Computed values

An O atom (bonded to 2 Ga and 2 Zn; 2.34 Å from the defect) at an O vacancy (charge 0; the missing O was bonded to 1 Ga and 2 Zn; nearest metals Ga at 1.4 Å, Zn at 1.8 Å, Zn at 1.9 Å, Ga at 2.9 Å and Ga at 3.0 Å) in a-InGaZnO$_{4}$ (cooling rate 3 K/ps) was studied in HSE06 on r²SCAN geometries (remark: such values missed their lab check; a learned potential made the glass; the sign means little, as η is near 1), where its C_Q (e²qQ/h) of ¹⁷O equals 3.38 MHz.

An O atom (bonded to 2 Ga and 1 Zn at 1.84 to 2.03 Å) in amorphous indium gallium zinc oxide with an atomic ratio of In:Ga:Zn = 1:3:2 (pristine structure from quench run 5) was studied in r2SCAN (remark: such values missed their lab check; a learned potential made the glass), where its C_Q (e²qQ/h) of ¹⁷O equals 3.77 MHz and its η$_{Q}$ equals 0.46.

Within HSE06 on r²SCAN geometries, an O atom (bonded to 2 Ga and 1 Zn; 2.71 Å from the defect) at interstitial H (charge -1; as H on metal; nearest metals Zn at 1.7 Å, Zn at 1.9 Å, Ga at 2.4 Å, Ga at 3.2 Å and Zn at 3.3 Å) in amorphous Ga-Zn oxide (Ga:Zn = 1:1) (remark: such values missed their lab check; a learned potential made the glass; usually not the lowest form at this charge) is found to have a C_Q (e²qQ/h) of ¹⁷O of 5.42 MHz.